HISS run on MgCdSSe (Cm), (010) surface, 8.3 Å film finished: electron affinity = 3.45 eV
r2SCAN+rVV10 run on C40 CrSi2 (P6222), Ta substituting for Cr, 1 in 9 finished: net spin magnetic moment per cell = 0.938 μB, max. atomic spin moment ms = 0.324 μB
DFT (PBEsol) run on MgO₈Ta₂Ti (C2, #5), bismuth on the titanium site, site fraction 1/4 finished: net spin magnetic moment per cell = 1 μB, max. atomic spin moment ms = 0.150 μB
hybrid DFT (HSE06) run on Cu₅In (Cmmm, #65), (100) face, d_slab = 5.7 Å (remark: doubtful: it includes the strain energy of another functional's geometry) finished: surface energy = 1.19 J/m²
hybrid DFT (HSE06) run on H₁₆Mg₇Ti (Fm3̄m, #225), neutral titanium self-interstitial, relative to the pure elements, supercell of 24 atoms (remark: doubtful: it includes the strain energy of another functional's geometry) finished: defect formation energy = 1.03 eV
DFT (r2SCAN) run on Mn₂PdPt₉ (P4/mmm, #123), neutral palladium-site vacancy, relative to the pure elements, supercell of 48 atoms finished: defect formation energy = 0.94 eV
hybrid DFT (HSE06) run on AuIn₃Sr₂ (Cm, #8), cadmium on the indium site (site 3 of 3), site fraction 1/12 finished: substitution energy E_sub = 0.27 eV
SG4 run on LaNi2GeN (Cmcm), (100) surface, 5.5 Å film finished: density of electronic states g(E) within roughly 0.2 eV on either side of the Fermi level = 0.910 states/eV per atom
DFT (r2SCAN) run on BaPdSi₂Sn (I4mm, #107), neutral palladium antisite on the silicon site, relative to the pure elements, supercell of 25 atoms finished: defect formation energy = -0.16 eV
DFT (r2SCAN) run on iron phosphate (P1̄, #2), neutral oxygen-site vacancy (site 3 of 4), 36 atoms per supercell finished: net spin magnetic moment per cell = 0.000 μB, max. atomic spin moment ms = 3.976 μB
DFT (r2SCAN) run on AlRu₄Ta₃ (P4/mmm, #123), silicon on the aluminum site, site fraction 1/4 finished: density of electronic states g(E) within roughly 0.4 eV on either side of the Fermi level = 0.510 states/eV per atom
LDA (VWN) run on HISeZr (R3m, #160) finished: effective mass of electrons = 0.78 m_e
DFT (PBEsol) run on Al₅Rh₄Ti (P4/mmm, #123) finished: density of electronic states g(E) within roughly 0.4 eV on either side of the Fermi level = 0.378 states/eV per atom
PBEsol+SOC run on Al₅CoNi₂Ru₂ (P4/mmm, #123) finished: net magnetization = 0.04 μB per atom
hybrid DFT (HSE06) run on Y2RhAl8 (P4/mmm), neutral Al vacancy (site 1 of 3), 33-atom cell finished: density of electronic states g(E) within roughly 0.4 eV on either side of the Fermi level = 0.255 states/eV per atom
HSE12s run on AlSiTa₄ (I422, #97), (100) face, d_slab = 9.3 Å finished: density of electronic states g(E) within roughly 0.2 eV on either side of the Fermi level = 0.643 states/eV per atom
hybrid DFT (HSE06) run on L12 InPt₃ (Pm3̄m, #221), lead on the indium site, 12.5% Pb doping finished: density of electronic states g(E) within roughly 0.4 eV on either side of the Fermi level = 0.548 states/eV per atom
DFT (r2SCAN) run on chalcopyrite-type CuN₂P, chlorine on the nitrogen site, site fraction 1/16 finished: substitution energy E_sub = 4.89 eV
r2SCAN+D3(BJ) run on AgAuZr₆ (I4/mmm, #139), (100) face, d_slab = 11.2 Å finished: WF = 3.86 eV
r2SCAN+rVV10 run on thallium(I) oxide (R3̄m, #166), neutral copper interstitial, 24 atoms per supercell finished: max. displacement of host atoms = 0.842 Å
PBEsol+DMFT run on Co₈Ir₄NiPt (C2, #5) finished: largest screened d-shell local moment in the paramagnetic phase = 1.029 μB, highest instantaneous on-site magnetic moment of the d electrons = 1.712 μB, effective mass enhancement = 2.075
DFT (r2SCAN) run on O₄TiV (Pmma, #51), (001) face, d_slab = 9.4 Å finished: net magnetization = 0.17 μB per atom
hybrid DFT (HSE06) run on K2AgVS4 (Fddd), (010) surface, 16.1 Å film finished: electron affinity = 3.63 eV
DFT (LDA) run on CaF₈Zn₃ (Cm, #8), neutral zinc-site vacancy (site 1 of 3), relative to the pure elements, supercell of 36 atoms (remark: doubtful: it includes the strain energy of another functional's geometry) finished: defect formation energy = 8.02 eV